{"compound": "In_Ga substitutional defect at the 180° DW on (10-10) in wz-GaN", "system": "zigzag-type IDB*, defect charge state 0, defect coverage of one per 99 Å² of wall", "method": "r2SCAN+rVV10", "shortest bond of In (at its best place at the wall) [Å]": 2.10, "Bader charge of In (at its best place at the wall) [e]": 1.58, "shortest bond of In (in its preferred domain) [Å]": 2.10, "Bader charge of In (in its preferred domain) [e]": 1.58}
{"compound": "amorphous SiO2 with 4.1×10¹⁴ OH/cm²", "system": "reaction O-H* + Ru(EtCp)2 → O-Ru(EtCp)* + EtCpH (Ru(EtCp)2 = bis(ethylcyclopentadienyl)ruthenium) at a full inhibitor layer of benzotriazole (bound by benzotriazole + OH* → C6H4N3* + H2O; 2.1 per nm²), cell footprint 1.45 nm², gas pressure set to 10 Pa", "method": "transition-state theory on HSE06-D3(BJ)//r2SCAN+rVV10", "remark": "not checked against measurements; an unconfirmed saddle; one patch of a glass that a learned potential made; the slab has a lower form; with estimated vibrations", "Arrhenius activation energy of the reaction from the adsorbed state (250 °C) [eV]": 2.71, "log10 of the rate constant of the reaction from the adsorbed state in s⁻¹ (250 °C)": -15.0, "log10 of the reverse rate constant in s⁻¹ (250 °C)": 5.9, "log10 of the reaction probability per collision (250 °C)": -23.7}
{"compound": "vacant O site in amorphous Ga–Zn oxide (Ga:Zn = 1:5)", "system": "independent structural model 7 with 150 atoms", "method": "r2SCAN + transition-state theory", "remark": "a learned potential made the glass; not checked against measurements; corrected for the glass's own relaxation", "log10 of the defect's diffusivity in cm²/s (at 100 °C, Fermi level at the conduction band minimum, with trapping at charge 0)": -19.3, "log10 of the defect's diffusivity in cm²/s (at 200 °C, Fermi level at the conduction band minimum, with trapping at charge 0)": -15.6, "log10 of the defect's diffusivity in cm²/s (at 300 °C, Fermi level at the conduction band minimum, with trapping at charge 0)": -13.1, "log10 of the defect's diffusivity in cm²/s (at 400 °C, Fermi level at the conduction band minimum, with trapping at charge 0)": -11.3}
{"compound": "a-InGaZnO4 with OH coverage of 6.9 nm⁻²", "system": "C atom (bonded to H, 2 C and Mg; C-C 1.42 Å, C-Mg 2.34 Å; one of 5 alike) of intact adsorbed MgCp2, θ = 0.86 nm⁻²", "method": "r2SCAN ΔSCF on r2SCAN+rVV10 geometries", "remark": "its lab check passed, but had no case like this; one small patch, and a learned potential made the glass; the surface is metastable, as it has a lower form; partly dissociated, with a bond stretched by over 18%; a bond of the surface opens", "core-level C 1s binding energy (from the vacuum level of the adsorbate-free surface, calibrated to one measured line) [eV]": 288.54}